Calculated properties

formula & symmetry & theory & surface energy σ [J/m²] \\
\hline
Cr4Re (211) & I4/m, no. 87 & r2SCAN & 3.06 \\